Computed values

According to r2SCAN on r2SCAN+rVV10 geometries, an O atom (in a molecule with no bond to the surface; bonded to H and C; donating an H bond to O) of intact adsorbed acetylacetone (enol) on amorphous SiO2 surface with OH at an areal density of 4.1 nm⁻² (adsorbate coverage of 0.69 per nm²) (remark: one small patch, and a learned potential made the glass; the surface is metastable, as it has a lower form) has a Bader charge of O (ground state) of -1.25 e, a Bader charge of O (with the core hole, counting its charge) of -0.74 e and an adsorbate's gain of Bader electrons with the core hole (which overstates the charge transfer) of 0.07.